Computed values

| Crystal | Case | Theory | Remark | d_min(Hf–O) [Å] | Largest bond length d(Hf–O) [Å] | Interatomic distance of the Hf-C bond (substrate to adsorbate) [Å] |
|---|---|---|---|---|---|---|
| HfO2(001) (monoclinic, clean surface) | surface Hf atom (bonded to 5 O, and to C of the adsorbate; 0.8 Å below the adsorbate-free surface's top heavy atom) beside intact adsorbed SiMe4, at a coverage of 0.95/nm² | r²SCAN+rVV10 | the surface is metastable, as it has a lower form | 1.97 | 2.29 | 2.75 |